Computed values

PBE run on AsISe (P2_1/m, No. 11) finished: ρ = 4.46 g/cm³, signed distance to the hull of all other phases (positive above) = -36 meV atom⁻¹, energy of cohesion = 2.49 eV/atom
r²SCAN+rVV10 run on AgI2 (P-3m1, No. 164) finished: net magnetization = 0.0 μ_B/atom
r2SCAN run on AsPd3Se5 (P31m, No. 157) finished: average volume per atom = 20 Å3/atom
DD-RSH-CAM with spin-orbit coupling run on F7Pb2Y (C2/c, No. 15) finished: calculated E_g^dir − E_g (DD-RSH-CAM) = 0.07 eV
HSE06 run on Sb2Se2Te (R3m, No. 160) finished: calculated minimum direct band gap = 0.68 eV
r2SCAN run on GeTiY (P4/nmm, No. 129) finished: ρ = 5.50 g/cm³, signed distance to the hull of all other phases (positive above) = -52 meV atom⁻¹, energy of cohesion = 5.04 eV/atom, DOS at the Fermi level = 0.37 per eV per atom
HSEsol run on Cu2KNbS4 (Ama2, No. 40) finished: calculated electronic band gap = 2.8 eV
r²SCAN+rVV10 run on Br6Cs2ScSr (P-6m2, No. 187) finished: net magnetization = 0.0 μ_B/atom
PBE run on B4CeIr4 (P4_2/n, No. 86) finished: heat of formation = -0.6 eV/atom
r2SCAN run on AlF6In2Na (Fm-3m, No. 225) finished: elastic shear modulus = 11.6 GPa, Young modulus = 32 GPa
r2SCAN run on β-H3KSi finished: ρ = 1.46 g/cm³, energy of cohesion = 2.69 eV/atom
r2SCAN run on AlCs2F6Tl (Fm-3m, No. 225) finished: average volume per atom = 18 Å3/atom